compound & system & theory & remark & result \\
\hline
a-InGaZnO$_4$ (cooling rate 3 K/ps) & Zn atom (bonded to 4 O; 3.59 Å from the defect) at an O vacancy holding two H (charge +2; as one H on metal and a hydroxyl; the missing O was bonded to 3 Ga; nearest metals Ga at 1.6 Å, Ga at 2.1 Å, Ga at 2.7 Å, Ga at 2.9 Å and In at 3.4 Å) & r²SCAN & such values missed their lab check; a learned potential made the glass; includes a lasting rearrangement of the glass & ⁶⁷Zn quadrupole coupling constant (C_Q) 13.6 MHz; quadrupole asymmetry parameter η 0.50 \\
a-In-Zn-O (cation ratio In:Zn = 1:3) & O atom (bonded to 1 In and 3 Zn at 1.91 to 2.11 Å), pristine structure from quench run 4 & HSE06 on r²SCAN geometries & such values missed their lab check; a learned potential made the glass & ¹⁷O quadrupolar coupling constant C_Q -1.24 MHz \\
H$_2$O on a ScSi(010) surface terminated by both Sc and Si atoms (indexed with c < a < b) & - & optB88-vdW//rev-vdW-DF2 & the same calculation in rev-vdW-DF2 missed its lab check & adsorption energy E$_{ads}$ (negative = bound) -0.87 eV \\
ligand exchange reaction [Fe(H$_2$O)$_6$]³⁺ + C$_2$H$_4$NO$_2$⁻ → [Fe(C$_2$H$_5$NO$_2$)(OH)(H$_2$O)$_4$]²⁺ + H$_2$O in water & ligand, in any protonation state: glycinate & r²SCAN-D4/SMD//B3LYP-D4 with 12 explicit outer waters & the same calculation in ωB97M-V/SMD missed its lab check; the method's mean absolute error on like measurements is 1.9 log units & log₁₀ K$_{bind}$ (25 °C) 10.1 \\
amorphous Si$_{40}$O$_{40}$N$_{18}$C$_{10}$H$_{14}$ cell representing SiOCN with 11 at.% H & reaction Si-O + H2O → Si-OH + H-O of one molecule with one Si-O bond, for the bond with the lowest-lying transition state identified & rev-vdW-DF2 on r²SCAN+rVV10 geometries & barely checked against measurements; the glass is a bond-switching model; probably about 0.2 eV too low, to judge by coupled cluster on molecules & barrier height from the molecule's lowest-energy configuration adjacent to the bond 0.97 eV \\
MoO(CH$_3$)F$_3$/Mo(110) adsorption system & - & rev-vdW-DF2 & this method missed its lab check; some starts fell apart, so it may be short-lived & formation energy referenced to solid Mo and gas-phase CH$_4$, HF, H$_2$O and H$_2$ -3.68 eV \\
aqueous-phase reaction of F⁻ with Ge(SiH$_3$)$_2$F-H (SiGe cluster model) that breaks the Ge-H bond & with 3 extra explicit water molecules and 1 M etchant, via an associative route & ωB97M-V/SMD//B3LYP-D4 & this method missed its lab check; ωB97M-V's barriers for Ge and SiGe are far above those from measured etch rates & maximum Gibbs energy rise from the reactants or any minimum to a later transition state at 25 °C 153.4 kJ/mol; log10 of the Eyring rate constant per bond (s⁻¹) at 25 °C and 1 M etchant -14.1; log_10 of the second-order transition-state theory rate constant per bond in M⁻¹ s⁻¹ (25 °C, dilute limit) -14.1 \\
silanol-terminated alpha-cristobalite SiO$_2$ (101) surface, 4.9 OH nm⁻², all single silanols & etch step (*O)2SiF2 + HF(g) + HF(g) → (*O)SiF3 + *OH + HF(g) (HF breaking the Si-O back bond, with a second HF as the proton's relay; once the site has reacted with 1 HF), 1.63 nm² supercell & RPBE//r²SCAN+rVV10 & not checked against measurements & co-adsorption energy of both molecules before reaction (negative if bound) -0.67 eV; energy change of reaction, separated reactants to products after desorption -0.03 eV; energy of the separated products relative to the separated reactants, at the most favourable site found -0.29 eV; reaction energy from the separated reactants to the adsorbed products, before desorption -0.25 eV; desorption energy of the product molecule 0.22 eV \\
gas-phase dissociation PPhCl2 → PPhCl + Cl & - & ωB97M-V//ωB97X-D3(BJ) & not checked against measurements & bond dissociation energy D_0 3.34 eV \\
otherwise bare Si$_{0.75}$Ge$_{0.25}$(001)-2×1 surface, biaxially strained by −1.0% to match the in-plane lattice of Si & reaction Cl* + H* → HCl(g) (recombinative desorption) at neighbouring atoms of two dimers in one row (Si-Cl and Si-H), 2.36 nm² supercell & RPBE//r²SCAN+rVV10 & r2SCAN+rVV10 missed its lab check on barriers; one random arrangement of the alloy; the saddle may be that of another motion & activation barrier 2.08 eV; activation energy of the reverse reaction starting from the adsorbed products 0.06 eV; overall reaction barrier, maximum energy rise from any state to a subsequent state, including product desorption 2.08 eV \\
O vacancy decorated with 2 H atoms near the amorphous HfO$_2$/amorphous InGa$_3$Zn$_2$O$_8$ interface & at a depth of 2.0 Å in amorphous HfO$_2$ from interface 1 & HSE & one site in one model; includes a wider rearrangement of the stack; a lower structure may be missing; not checked against measurements & binding energy of 2 H relative to free atoms (positive = bound), in charge state +2 before and after 3.92 eV \\
tetragonal HfO$_2$ & La$_{\mathrm{Hf}}$ & HSE & less sure for a partly filled d or f shell; the host's gap may be too narrow; not checked against measurements & charge-state transition level (-/2-) referenced to the VBM 5.85 eV; charge-state transition level (-/2-) under the CBM 0.47 eV \\